DFT results

r2SCAN+U and HSE06 gives As2 O7 V1 [P2_1] an elastic stiffness constant C11 of 155 GPa, an elastic stiffness constant C12 of 38.3 GPa, an elastic stiffness constant C13 of 45.2 GPa, an elastic stiffness constant C22 of 81.4 GPa, an elastic stiffness constant C23 of 54.7 GPa and an elastic stiffness constant C33 of 81.8 GPa. HSE06 with spin–orbit coupling gives n-type conduction in Pt2 Rb1 Se3 [R-3m] a Seebeck coefficient S at T = 900 K and doping concentration 1e+18 cm⁻³ of -625 μV K⁻¹, a Seebeck coefficient S at T = 900 K and doping concentration 1e+19 cm⁻³ of -427 μV K⁻¹, a Seebeck coefficient S at T = 900 K and doping concentration 1e+20 cm⁻³ of -236 μV K⁻¹ and a Seebeck coefficient S at T = 900 K and doping concentration 1e+21 cm⁻³ of -79 μV K⁻¹.